Computed values

Crystal	Symmetry	Case	Theory	Remark	Energy relative to the P4/nmm ordering [meV per atom]
ordered Sn$_{0.5}$Ge$_{0.5}$O	P4mm	-	HSE06	doubtful: it includes the strain energy of another functional's geometry	4.198
YInN$_{2}$	P4/mmm	-	SevenNet-0 (machine-learned potential)	-	-25.19
Nb$_{2}$CN	P4/mmm	-	PBE	-	-0.716
ordered AgI$_{0.5}$Br$_{0.5}$	Imm2	-	LDA	doubtful: it includes the strain energy of another functional's geometry	-1.051
TiBrCl	Imma	-	LDA	doubtful: it includes the strain energy of another functional's geometry	-0.740
L10 PdAu	-	-	SevenNet-l3i5 (machine-learned potential)	-	-44.79
ordered CaTe$_{0.5}$Se$_{0.5}$	P4mm	P4mm order with 50% unlike pairs	HSE06	doubtful: it includes the strain energy of another functional's geometry	9.226
AuGaTe$_{2}$	I4$_{1}$/amd	-	SevenNet-l3i5 (machine-learned potential)	-	-6.232